{"formula": "cubic Laves phase LaAl2", "sg": "Fd-3m", "xc": "DFT-PBE", "DOS within ~0.4 eV of EF [states/eV per atom]": 0.585}
{"formula": "Nb2WVO8", "sg": "Cmm2", "xc": "DFT-r2SCAN", "remark": "not the ground state", "DOS within ~0.4 eV of EF [states/eV per atom]": 0.250, "spin polarization near EF [%]": 27.25, "maximum local spin moment [μB]": 1.481}
{"formula": "tetragonal RuPt", "sg": "P4/mmm", "case": "at a (001) biaxial strain of -1.6%", "xc": "DFT-r2SCAN", "DOS within ~0.4 eV of EF [states/eV per atom]": 1.255}
{"formula": "hexagonal NbMoS2Se2", "sg": "P-6m2", "xc": "GFN1-xTB (tight binding)", "remark": "doubtful: it relaxed to a cell whose proportions differ from the given one's by over 8%", "DOS within ~0.4 eV of EF [states/eV per atom]": 0.598}
{"formula": "orthorhombic ordered Hf0.25Zr0.75N", "sg": "Pmmm", "case": "O_{N} (site 3 of 3), 1 of 16 replaced", "xc": "DFT-PBE", "DOS within ~0.4 eV of EF [states/eV per atom]": 0.322}
{"formula": "tetragonal Pt8In2As", "sg": "P4/mmm", "xc": "DFT-r2SCAN", "DOS within ~0.4 eV of EF [states/eV per atom]": 0.444}
{"formula": "C14 Laves phase NbFe2", "xc": "DFT (LDA)", "remark": "doubtful", "DOS within ~0.4 eV of EF [states/eV per atom]": 1.354, "spin polarization near EF [%]": 0.44, "maximum local spin moment [μB]": 0.612}
{"formula": "monoclinic ordered PtSe1.75Te0.25", "sg": "Cm", "xc": "optB88-vdW", "DOS within ~0.4 eV of EF [states/eV per atom]": 0.263}
{"formula": "hexagonal NbWSe2Te2", "sg": "P-6m2", "case": "Br_{Se}, 1 of 8 replaced", "xc": "PBE+D3(BJ)", "DOS within ~0.4 eV of EF [states/eV per atom]": 0.593}
{"formula": "tetragonal Pb2TiVO6", "sg": "P4/mmm", "case": "As_{O} (site 1 of 5), doped with 8.33% arsenic", "xc": "DFT (LDA)", "remark": "doubtful", "DOS within ~0.4 eV of EF [states/eV per atom]": 0.215, "spin polarization near EF [%]": 15.00}
{"formula": "TaNbCN", "sg": "P3m1", "case": "P substituting for C, 25% P", "xc": "DFT-PBEsol", "DOS within ~0.4 eV of EF [states/eV per atom]": 0.388}
{"formula": "monoclinic TiPt2PdSi4", "sg": "Pm", "case": "Sb_{Si} (site 1 of 4), doped with 25% antimony", "xc": "revPBE", "DOS within ~0.4 eV of EF [states/eV per atom]": 0.560}